aqueous-phase reaction of HF$_{2}$⁻ with Ge(GeH$_{3}$)(OH)$_{2}$-GeH$_{3}$ (Ge cluster model) that breaks the Ge-Ge bond, 3 additional explicit water molecules, 1 M etchant, associative mechanism
functional: ωB97M-V/SMD//B3LYP-D4
remark: this method missed its lab check; ωB97M-V's barriers for Ge and SiGe are far above those from measured etch rates
continuum solvation contribution to the Gibbs energy of activation at 25 °C: 77.2 kJ mol⁻¹
contribution of the zero-point energy change to the free energy of activation at 25 °C: -1.3 kJ mol⁻¹
thermal enthalpy contribution to the Gibbs free energy of activation at 25 °C: -2.1 kJ mol⁻¹
−TΔS contribution to ΔG‡ at 25 °C: 58.7 kJ mol⁻¹